Within HISS, the (100) surface of Ag3AsS4 [Pmn21] (11.6 Å film) is found to have a calculated band gap of 2.80 eV.
Within HSE06+SOC, KCrS2 [P-3m1] is found to have a calculated band gap of 2.35 eV.
Ag2CuNTe4 [P-421m, #113] was studied in HSE, where its calculated band gap equals 0.00 eV.
Na3AsS4 [Pmn21] was studied in N12, where its calculated band gap equals 2.41 eV.
Within HSE, La2YSb3O8I2 [I4mm] is found to have a calculated band gap of 1.99 eV.
The (11-20) surface plane of InSnSb [P3m1, #156] (thickness t = 8.6 Å) was studied in HSE, where its calculated band gap equals 0.00 eV.
Within r²SCAN, Y3Cu3PdGa4 [Imm2, #44] is found to have a calculated band gap of 0.00 eV.
Within GGA-PBEsol, the (110) surface plane of FeCo5 [P4/mmm, #123] (thickness t = 6.9 Å) is found to have a calculated band gap of 0.00 eV.
Within HSE, ordered Ba0.25Sr0.5Ca0.25Zr0.5Ti0.5O3 [R3m, #160] is found to have a calculated band gap of 4.06 eV.
The (110) surface plane of K2Pd2CoS4 [Fmmm, #69] (thickness t = 10.5 Å) was studied in HSE, where its calculated band gap equals 0.92 eV.
Within SCAN0, Sb2SnTe4Se [P1, #1] is found to have a calculated band gap of 1.96 eV.
Within TASK, a free-standing 2D crystal of CuAlTe2 [Pm, #6] (3L) is found to have a calculated band gap of 2.01 eV. In the lab, bulk CuAlTe2 (chalcopyrite, I-42d) shows a band gap of 2.06 eV (300 K).
A (001) film of MgScPt (about 8 Å thick (on the ordered crystal's own axes)) was studied in HSE, where its calculated band gap equals 0.00 eV.
A (11-20)-oriented film of Ag5Al (thickness ≈ 9 Å, indexed as {110} in the underlying cubic cell, Pd substituted for the outermost Ag) was studied in HSE, where its calculated band gap equals 0.00 eV.
SrPd2As4 [I4/mmm, #139] was studied in r²SCAN, where its calculated band gap equals 0.00 eV.
Within GGA-PBEsol, the (100) surface plane of YWN3 [Ama2, #40] (thickness t = 3.7 Å) is found to have a calculated band gap of 1.26 eV.